First-principles data

| compound | theory | band offset VBM(ScAlN2) − VBM(ZrO2) [eV] | band offset CBM(ScAlN2) − CBM(ZrO2) [eV] |
|---|---|---|---|
| orthorhombic ScAlN2(010) [wurtzite (10-10)]/ferroelectric orthorhombic ZrO2(100) | r2SCAN+rVV10 with HSE06 band edges | 1.90 | 0.61 |